Calculated properties

When polar orthorhombic (Pca21) ZrO2 ((001) thin film, -1% biaxial misfit strain, collective polarization reversal with the roles of the polar and spacer layers interchanged) is calculated with HSE06 on r2SCAN+rVV10 geometries (remark: not checked against measurements), the polarisation switching barrier is 42.6 meV per formula unit.